We ran HSE06 on r2SCAN+rVV10 geometries on wurtzite AlN with 8.33% Ca and 4.17% V on the cation sublattice (zero pressure, single Al$_{42}$Ca$_{4}$V$_{2}$N$_{48}$ SQS realization, lowest switching path found with all atoms free to move independently, 48 f.u.) and found that its computed electronic band gap (at the transition state) is 2.3 eV.
When polar orthorhombic (Pca21) Hf0.5Zr0.5O2 with Gd on 6.25% of the cation sites and compensating vacancies on 1.56% of the O sites ((111) film at -2% biaxial strain, one quasi-random Hf15Zr15Gd2O63 cell, uniform polarization reversal with oxygen crossing the cation planes, through Pbcm) is calculated with HSE06 on r2SCAN+rVV10 geometries (remark: 4f levels left out), the computed electronic band gap (at the transition state) is 4.9 eV.
We ran GGA-PBEsol on HfO$_{2}$ in the monoclinic P21/c phase (+3% biaxial strain relative to the polar phase's (011) plane, lowest-energy orientation for this phase) (remark: not checked against measurements) and found that its computed electronic band gap is 4.0 eV.
When perovskite SrTiO$_{3}$:Nb,N (1 Nb_Ti + 1 N_O per 8 f.u.) (most stable arrangement identified, P1 cell fully relaxed at 0 GPa) is calculated with r2SCAN+rVV10 (remark: not checked against measurements), the computed electronic band gap is 2.1 eV.
We ran HSE06 on r2SCAN+rVV10 geometries on Ti-substituted Pca2₁ HfO$_{2}$, 6.25% of cation sites ((111) film with ε$_{xx}$ = ε$_{yy}$ = +1% in the film plane, one Hf$_{30}$Ti$_{2}$O$_{64}$ SQS supercell, homogeneous reversal via space group Pbcm, O atoms traversing the cation planes) and found that its computed electronic band gap (at the transition state) is 4.7 eV.
When layered hexagonal (held flat) GaN with Gd on 16.7% of the cation sites (stress-free, one quasi-random Ga40Gd8N48 cell) is calculated with r²SCAN (remark: the same calculation in HSE06 missed its lab check; 4f levels left out), the computed electronic band gap (counting any defect levels) is 1.5 eV.
When wurtzite GaN with Yb on 4.17% of the cation sites (stress-free, one quasi-random Ga46Yb2N48 cell) is calculated with HSE06 on r2SCAN+rVV10 geometries (remark: this method missed its lab check; 4f levels left out), the computed electronic band gap (counting any defect levels) is 3.3 eV.
When magnesium-doped ZrO$_{2}$, antipolar orthorhombic phase (Pbca), 3.12% of cation sites doped, 1.56% of oxygen sites vacant as compensation (in-plane lattice fixed to the polar phase's (111) plane at +1% biaxial strain, most stable orientation of this phase, one Zr$_{31}$MgO$_{63}$ special quasirandom structure) is calculated with HSE06 on r2SCAN+rVV10 geometries (remark: not checked against measurements), the computed electronic band gap (counting any defect levels) is 5.2 eV.